1. H-covered Si(001)-2×1, strained by +1.5% in its plane, reaction SiCl2(g) + H* → SiHCl2* (insertion in a surface bond) at a surface Si atom, 2.44 nm² slab cell: HSE06-D3(BJ)//r2SCAN+rVV10 (remark: not checked against measurements) adsorption energy before reaction (negative if bound) -0.97 eV, reaction energy (from the separated reactants to the product) -2.19 eV